Relaxed structures from a DFT study of these cases:
- H2 adsorbed on wurtzite CoO(0001) with 5.7 bridging OH per nm² (a model of cobalt's native oxide), carrying the product of Ru(EtCp)2 → C14H17Ru* + H* (by C-H scission, and then H2O leaves to the gas, taking the surface's OH with it)
- the reaction Ru(EtCp)(C7H8)* + H2 → RuH(C7H8)* + EtCpH on wurtzite CoO(0001) with 5.7 bridging OH per nm² (a model of cobalt's native oxide), carrying the product of Ru(EtCp)2 → C14H17Ru* + H* (by C-H scission, and then H2O leaves to the gas, taking the surface's OH with it)

They can include metastable forms and reference structures, such as a clean host or a free molecule. Learned potentials proposed many of the starting structures, and made any amorphous part.

A slab (C7Co48H24O55Ru), relaxed in r2SCAN+rVV10 with the first 40 atoms held:
135
Lattice="12.7368 0 0 -6.3684 11.0304 0 0 0 30" pbc="T T F"
H 1.754 0.906 6.001
H 8.122 0.905 6.001
H 0.161 3.662 6
H 6.529 3.664 6.001
H -1.429 6.42 6.001
H 4.937 6.42 6.001
H -3.023 9.176 6.001
H 3.343 9.178 6.001
O 1.616 0.842 6.953
O 7.983 0.842 6.953
O 4.662 0.851 7.036
O 11.029 0.853 7.035
O 0.023 3.598 6.952
O 3.07 3.609 7.035
O 6.391 3.6 6.953
O 9.437 3.61 7.036
O -1.568 6.356 6.953
O 1.477 6.366 7.036
O 4.799 6.357 6.953
O 7.845 6.368 7.035
O -3.161 9.113 6.953
O -0.115 9.124 7.035
O 3.206 9.114 6.953
O 6.253 9.126 7.036
Co -0.131 1.685 7.573
Co 6.238 1.686 7.574
Co -1.722 4.443 7.574
Co 4.645 4.444 7.574
Co -3.314 7.199 7.574
Co 3.053 7.201 7.574
Co -4.906 9.958 7.574
Co 1.46 9.959 7.574
Co 3.228 1.888 7.74
Co 9.595 1.89 7.74
Co 1.635 4.645 7.739
Co 8.002 4.647 7.74
Co 0.044 7.403 7.741
Co 6.411 7.405 7.74
Co -1.55 10.16 7.74
Co 4.818 10.162 7.739
O 6.327 1.798 9.525
O -1.621 4.603 9.539
O 4.787 4.553 9.493
O 3.178 7.276 9.519
O -3.265 7.408 9.516
O 1.558 10.061 9.512
O -4.877 10.157 9.517
O -0.043 1.861 9.55
O 3.232 1.774 9.689
O 9.532 1.912 9.69
O 1.529 4.57 9.679
O 7.958 4.655 9.706
O 0.032 7.33 9.694
O 6.335 7.382 9.7
O -1.553 10.083 9.704
O 4.716 10.167 9.683
Co 7.933 0.881 10.127
Co -1.663 6.466 10.121
Co -3.259 9.25 10.125
Co 1.541 0.959 10.207
Co 6.351 3.637 10.199
Co 3.186 3.672 10.2
Co 4.751 6.352 10.222
Co 3.137 9.118 10.152
Co -0.078 3.672 10.313
Co 6.292 9.232 10.307
Co 4.819 0.886 10.413
Co 11.116 0.987 10.357
Co 9.551 3.754 10.395
Co 1.625 6.403 10.367
Co 7.937 6.503 10.385
Co 0.037 9.164 10.384
O 8.029 0.691 12.029
O -1.769 6.553 12.036
O 6.411 3.481 12.1
O 3.194 3.696 12.106
O 4.861 6.117 12.121
O 3.196 8.933 12.055
O -3.354 9.418 12.062
O 1.685 1.02 12.175
O 11.074 1.022 12.321
O -0.069 3.634 12.278
O 1.673 6.358 12.335
O 6.174 9.247 12.338
O 4.878 0.807 12.428
O 9.544 3.826 12.387
O 7.918 6.614 12.37
O 0.074 9.101 12.377
Co -4.996 10.23 12.464
Co -0.037 7.199 12.833
Co -3.207 7.595 12.815
Co 6.572 1.716 12.851
Co 3.283 1.906 12.858
Co 9.395 1.908 12.853
Co 1.606 4.452 12.908
Co 7.818 4.686 12.864
Co -1.553 4.79 12.865
Co 3.362 7.179 12.853
Co 6.171 7.345 12.92
Co -1.629 9.957 12.91
Co 1.739 9.981 12.853
Co 4.508 10.172 12.897
Co 0.021 1.805 13.029
Co 4.865 4.385 13.035
O 7.967 2.017 14.248
O -0.618 5.933 14.22
O -2.252 8.612 14.212
O 6.517 4.823 14.298
O 4.717 7.53 14.266
O 3.093 10.292 14.276
O 4.154 3.021 14.422
H 1.85 4.576 14.602
H 9.319 0.037 14.83
H 7.849 2.808 14.789
H 0.042 5.525 14.793
H -1.673 8.121 14.806
H 4.575 8.297 14.833
H 2.18 0.024 14.882
C 0.501 1.558 14.918
H 6.453 5.557 14.917
H 4.77 2.553 14.997
H -1.377 3.601 15.02
Ru 2.145 2.924 15.121
C 1.679 0.839 15.396
C 0.188 2.513 15.956
C -1.056 3.331 16.034
H 10.352 1.627 16.176
C 2.112 1.382 16.632
H -0.874 4.271 16.564
C 10.557 2.552 16.719
H 9.636 3.139 16.754
C 1.2 2.443 16.966
H 2.97 1.068 17.21
H 10.832 2.285 17.741
H 1.261 3.08 17.837
